First-principles data

magnesium platinum gold oxide (MgPtAu2O4) [C2/m], temperature: 300, grain: 20 by Boltzmann equation in r2SCAN => average κL at 300 K (BTE, r2SCAN) 23.84 W m⁻¹ K⁻¹, lattice thermal conductivity along the least conductive direction at 300 K (BTE, r2SCAN) 11.81 W m⁻¹ K⁻¹, ratio of κL in the most conductive direction to that in the least conductive at 300 K (Boltzmann transport, r²SCAN) 2.71, r2SCAN BTE mode-averaged phonon linewidth normalized by frequency at 300 K 0.72 %, relative coherence contribution to the lattice thermal conductivity at 300 K (BTE, r2SCAN) 0.43 %, mean phonon thermal conductivity κph at 300 K and 20 nm grain size calculated with the r2SCAN functional 6.42 W m⁻¹ K⁻¹
silver zinc gallium telluride (AgZnGaTe3) [C222_1], temperature: 300 by Boltzmann equation in r2SCAN+rVV10 => average κL at 300 K (BTE, r2SCAN) 2.65 W m⁻¹ K⁻¹, lattice thermal conductivity along the least conductive direction at 300 K (BTE, r2SCAN) 2.11 W m⁻¹ K⁻¹, ratio of κL in the most conductive direction to that in the least conductive at 300 K (Boltzmann transport, r²SCAN) 1.40, r2SCAN BTE mode-averaged phonon linewidth normalized by frequency at 300 K 2.19 %, relative coherence contribution to the lattice thermal conductivity at 300 K (BTE, r2SCAN) 4.36 %
lanthanum nickel iodide (LaNiI) [P-3m1], temperature: 300 by Boltzmann equation in r2SCAN+rVV10 => average κL at 300 K (BTE, r2SCAN) 2.30 W m⁻¹ K⁻¹, lattice thermal conductivity along the least conductive direction at 300 K (BTE, r2SCAN) 0.62 W m⁻¹ K⁻¹, r2SCAN+rVV10 anisotropy ratio (max/min) of the lattice thermal conductivity at 300 K 5.03, mean fractional phonon linewidth ⟨Γ/ω⟩ at T = 300 K from vdW-corrected r²SCAN 2.3 %, relative coherence contribution to the lattice thermal conductivity at 300 K (BTE, r2SCAN) 3.00 %
In2Si2O7 [C2/m], temperature: 300 by Boltzmann equation in r2SCAN => average κL at 300 K (BTE, r2SCAN) 9.30 W m⁻¹ K⁻¹, r2SCAN phonon thermal conductivity κph in the direction of poorest heat conduction at 300 K 7.90 W m⁻¹ K⁻¹, ratio of the largest to the smallest principal lattice thermal conductivity at 300 K calculated with r2SCAN 1.38, mean fractional phonon linewidth ⟨Γ/ω⟩ at T = 300 K from r²SCAN 1.7 %, relative coherence contribution to the lattice thermal conductivity at 300 K (BTE, r2SCAN) 2.79 %